{"formula": "In₂Mg₇(11-20) slab", "sg": "P-31m", "case": "5.5-Å-thick slab", "xc": "PBEsol", "remark": "doubtful: the cells may differ in a second way, such as a distortion that only some of them made, so their differences needn't come from the stated change", "near-Fermi-level density of states (DOS, window half-width ≈ 0.2 eV) [states/eV per atom]": 0.400}
{"formula": "Ga₂PtCa", "case": "thin film exposing the (010) face, thickness ≈ 10 Å, Ba substituted for the outermost Ca", "xc": "optB88-vdW", "remark": "doubtful", "near-Fermi-level density of states (DOS, window half-width ≈ 0.2 eV) [states/eV per atom]": 0.555}
{"formula": "Cu₂Ni₃(10-11) slab", "sg": "R-3m", "case": "8.5-Å-thick slab", "xc": "r2SCAN", "near-Fermi-level density of states (DOS, window half-width ≈ 0.2 eV) [states/eV per atom]": 0.837, "DOS spin polarization near EF [%]": -63.04, "largest atomic spin magnetic moment [Bohr magnetons]": 0.902}
{"formula": "GaNiLa₂Si₂", "sg": "Imm2", "xc": "PBEsol", "near-Fermi-level density of states (DOS, window half-width ≈ 0.2 eV) [states/eV per atom]": 0.699}
{"formula": "Au₄Pd₄Hf(001) slab", "sg": "I4/mmm", "case": "5.8-Å-thick slab", "xc": "r2SCAN", "near-Fermi-level density of states (DOS, window half-width ≈ 0.2 eV) [states/eV per atom]": 0.555}
{"formula": "Sc2Zr2N3", "sg": "C2/m", "case": "(001) surface, 16.3 Å film", "xc": "HSE06", "near-Fermi-level density of states (DOS, window half-width ≈ 0.2 eV) [states/eV per atom]": 0.354}
{"formula": "Ti₅Se₄", "sg": "I4/m", "xc": "HSE06", "near-Fermi-level density of states (DOS, window half-width ≈ 0.2 eV) [states/eV per atom]": 0.542}
{"formula": "Hf₈C₂N₃(100) slab", "sg": "C2/m", "case": "10.5-Å-thick slab", "xc": "PBEsol", "near-Fermi-level density of states (DOS, window half-width ≈ 0.2 eV) [states/eV per atom]": 0.582}
{"formula": "Ba2Ag2CoO2Se2", "sg": "I4/mmm", "case": "(100) surface, 8.1 Å film", "xc": "LDA", "remark": "doubtful", "near-Fermi-level density of states (DOS, window half-width ≈ 0.2 eV) [states/eV per atom]": 0.376}
{"formula": "MgHfAs2", "sg": "R3m", "case": "(11-20) surface, 5.7 Å film", "xc": "optB88-vdW", "near-Fermi-level density of states (DOS, window half-width ≈ 0.2 eV) [states/eV per atom]": 0.291}
{"formula": "Sn₆CuCo(10-10) slab", "sg": "R-3", "case": "3.5-Å-thick slab", "xc": "PBEsol", "near-Fermi-level density of states (DOS, window half-width ≈ 0.2 eV) [states/eV per atom]": 0.552}
{"formula": "PdPt₂Ge₄(10-11) slab", "sg": "R-3m", "case": "10.2-Å-thick slab", "xc": "r2SCAN", "near-Fermi-level density of states (DOS, window half-width ≈ 0.2 eV) [states/eV per atom]": 0.417}
{"formula": "In₄Ni₂Mg(10-11) slab", "sg": "R-3m", "case": "11.1-Å-thick slab", "xc": "PBEsol", "near-Fermi-level density of states (DOS, window half-width ≈ 0.2 eV) [states/eV per atom]": 0.559}
{"formula": "Pt₂Mo", "sg": "Immm", "xc": "r2SCAN", "near-Fermi-level density of states (DOS, window half-width ≈ 0.2 eV) [states/eV per atom]": 0.602, "average Fermi velocity [10⁵ m/s]": 5.391}
{"formula": "BiPd₂Ca₂", "case": "thin film exposing the (100) face, ≈8-Å-thick layer with the outermost Ca substituted by Sr, indices in the ordered crystal's lattice basis", "xc": "rev-vdW-DF2", "remark": "doubtful", "near-Fermi-level density of states (DOS, window half-width ≈ 0.2 eV) [states/eV per atom]": 0.436}
{"formula": "Ir₂V(001) slab", "sg": "I4₁/amd", "case": "11.5-Å-thick slab", "xc": "PBEsol", "near-Fermi-level density of states (DOS, window half-width ≈ 0.2 eV) [states/eV per atom]": 1.063, "largest atomic spin magnetic moment [Bohr magnetons]": 0.000}
{"formula": "Cu₄Zr₃Sc(110) slab", "sg": "P4/mmm", "case": "9.1-Å-thick slab", "xc": "r²SCAN+SOC", "near-Fermi-level density of states (DOS, window half-width ≈ 0.2 eV) [states/eV per atom]": 0.979}
{"formula": "MnGe(10-10) slab", "sg": "P6/mmm", "case": "15.9-Å-thick slab", "xc": "r2SCAN", "near-Fermi-level density of states (DOS, window half-width ≈ 0.2 eV) [states/eV per atom]": 0.397, "DOS spin polarization near EF [%]": -7.79, "largest atomic spin magnetic moment [Bohr magnetons]": 3.163}
{"formula": "GaIn₃NAs₃", "sg": "Cm", "xc": "r2SCAN", "near-Fermi-level density of states (DOS, window half-width ≈ 0.2 eV) [states/eV per atom]": 0.067}
{"formula": "CuTi₆Te₂", "case": "thin film exposing the (10-10) face, thickness ≈ 12 Å, indices referred to the ordered cell", "xc": "mBEEF", "remark": "doubtful: the cells may be in different spin or electronic states, so their differences needn't come from the stated change", "near-Fermi-level density of states (DOS, window half-width ≈ 0.2 eV) [states/eV per atom]": 1.340}
{"formula": "GaCa₂Sr(110) slab", "sg": "P4/mmm", "case": "10.6-Å-thick slab", "xc": "HSE06", "near-Fermi-level density of states (DOS, window half-width ≈ 0.2 eV) [states/eV per atom]": 0.582}
{"formula": "IrSrSi", "sg": "P4/nmm", "xc": "HSE06", "near-Fermi-level density of states (DOS, window half-width ≈ 0.2 eV) [states/eV per atom]": 0.406}
{"formula": "Ti3GaC", "sg": "C2/m", "case": "(110) surface, 5.9 Å film", "xc": "r2SCAN", "near-Fermi-level density of states (DOS, window half-width ≈ 0.2 eV) [states/eV per atom]": 0.667}
{"formula": "SnAuGd", "sg": "P6₃mc", "xc": "r2SCAN", "near-Fermi-level density of states (DOS, window half-width ≈ 0.2 eV) [states/eV per atom]": 0.163, "DOS spin polarization near EF [%]": 53.92, "largest atomic spin magnetic moment [Bohr magnetons]": 7.098}
{"formula": "Zr₆N₂O(001) slab", "sg": "Pnnm", "case": "9.7-Å-thick slab", "xc": "HSE06", "near-Fermi-level density of states (DOS, window half-width ≈ 0.2 eV) [states/eV per atom]": 0.523}
{"formula": "RhTaZr₂(110) slab", "sg": "P4/mmm", "case": "9.3-Å-thick slab", "xc": "WC", "near-Fermi-level density of states (DOS, window half-width ≈ 0.2 eV) [states/eV per atom]": 0.995}
{"formula": "Mo₅Ta₂(0001) slab", "sg": "R-3m", "case": "12.8-Å-thick slab", "xc": "HSE06", "near-Fermi-level density of states (DOS, window half-width ≈ 0.2 eV) [states/eV per atom]": 0.445}
{"formula": "MgAl2B6", "case": "(10-10) film, about 14 Å thick ({11-20} on the underlying hexagonal axes), with In for the outermost Al", "xc": "PBEsol", "near-Fermi-level density of states (DOS, window half-width ≈ 0.2 eV) [states/eV per atom]": 0.170}
{"formula": "AgRhTi₄(110) slab", "sg": "P4/mmm", "case": "8.5-Å-thick slab", "xc": "r2SCAN", "near-Fermi-level density of states (DOS, window half-width ≈ 0.2 eV) [states/eV per atom]": 1.103}
{"formula": "GaPdSc(11-20) slab", "sg": "P-6m2", "case": "10.9-Å-thick slab", "xc": "HSE06", "near-Fermi-level density of states (DOS, window half-width ≈ 0.2 eV) [states/eV per atom]": 0.456}
{"formula": "Cu₃Au₅(110) slab", "sg": "P4/mmm", "case": "4.0-Å-thick slab", "xc": "HSE06", "near-Fermi-level density of states (DOS, window half-width ≈ 0.2 eV) [states/eV per atom]": 0.236}
{"formula": "WSi₂C₃(100) slab", "sg": "I-4m2", "case": "7.8-Å-thick slab", "xc": "PBEsol", "near-Fermi-level density of states (DOS, window half-width ≈ 0.2 eV) [states/eV per atom]": 0.328}